The DFT code (rVV10) run on Ni(pyz)2(SnF6) under +0.5% strain finished: limiting pore aperture = 3.06 Å, binding energy of CO2 = 67.9 kJ/mol, binding energy of C2H2 = 67.1 kJ/mol, xenon binding strength = 48.4 kJ/mol